Calculated properties

Task: estimate the r2SCAN+rVV10//rev-vdW-DF2 result for the reaction MoCp(CO)2(NO)* + O* → Mo(cyclo[CCHCHCHCH])(CO)2(NO)* + OH* on Mo(321) precovered with 10.8 O per nm² (slab cell with a surface area of 1.67 nm²) (remark: the same calculation in rev-vdW-DF2 missed its lab check on clean surfaces' barriers; the clean surface's cell may differ in width).
Answer: energy of the transition state less that on the clean surface, both relative to the gas 4.95 eV

Task: estimate the optB88-vdW//rev-vdW-DF2 result for the reaction Ru(Me-amd)2(CO)2* → Ru(Me-amd)2(CO)* + CO* on Ru(0001) precovered with 10.1 H per nm² (1.59 nm² cell, Me-amd: N,N'-dimethylacetamidinate) (remark: the same calculation in rev-vdW-DF2 missed its lab check on clean surfaces' barriers; the search may have missed a lower arrangement of the layer; the clean surface was searched harder than the layer).
Answer: energy of the transition state less that on the clean surface, both relative to the gas 1.22 eV